Calculated properties

- As2OSeS in P1, (010) biaxial strain, ε = -1.6%: LDA (remark: doubtful: it relaxed to a cell whose proportions differ from the given one's by over 8%) average in-plane stress (σxx + σyy)/2 (tensile > 0) -0.555 GPa
- Ag4Si in Cmmm, keeping the Pd4Si lattice: PBEsol electron-phonon coupling parameter 0.276, mean free path of electrons at room temperature 16.15 nm
- BaZrN2 in P4/nmm: PBEsol volume 17.8 A^3/atom
- In5Ga2P7 in R3m: PBEsol S-wave velocity of the polycrystalline material 2.781 km/s, elastic Debye temperature θD 320.5 K
- magnesium chromate (MgCrO4) in P21/c, keeping the MgMoO4 lattice: HSE06 calculated Eg (direct) 4.319 eV
- 1T-NbSe2 in P-3m1, +3.6% shear strain between [11-20] and [0001]: rVV10 (remark: without LO-TO splitting) highest phonon wavenumber at q = 0 (without LO–TO splitting) 289 cm^-1
- BaMgSe2 in P63/mmc: PBEsol single-crystal elastic constant C13 31.44 GPa, single-crystal elastic constant C33 97.43 GPa, single-crystal elastic constant C44 27.36 GPa, polycrystalline Poisson's ratio ν (Hill average) 0.291, longitudinal sound velocity vl (polycrystalline) 4.032 km/s, S-wave velocity of the polycrystalline material 2.190 km/s
- WPt in Pmma: PET-OMat-S (machine-learned potential) bulk modulus B 283 GPa
- GaB2 in P6/mmm: PET-OMat-S (machine-learned potential) frequency of the lowest Γ-point optical mode (negative values denote imaginary frequencies) 33.19 cm^-1
- Co2Fe in C2/c, +2.4% uniaxial strain along [010], other dimensions held: SevenNet-0 (machine-learned potential) E(ε) − E(0) 4.138 meV atom⁻¹, uniaxial stress σ (positive in tension) 4.977 GPa
- MgBeCd4Se2Te4 in C2, +1% uniaxial strain along [010]: r2SCAN calculated Eg (direct) 1.397 eV
- barium aluminum tantalate (Ba2AlTaO6) in Fm-3m, uniaxially strained by +1.5% along [001], zero transverse strain: PET-OMAD-S+D3(BJ) (machine-learned potential) E(ε) − E(0) 2.290 meV atom⁻¹, uniaxial stress σ (positive in tension) 3.844 GPa
- HgGeS in P3m1, (0001) biaxial strain, ε = -1.2%: BEEF-vdW volume 29.5 A^3/atom
- Ti4PdAu in Cmmm: HISS volume 16.3 A^3/atom
- Mg4IrAuIn2 in P-6m2: SG4 volume 19.8 A^3/atom
- strontium orthogermanate (Sr2GeO4) in P21/m, at a pressure of 4 GPa: PBEsol (remark: without LO-TO splitting) highest phonon wavenumber at q = 0 (without LO–TO splitting) 746 cm^-1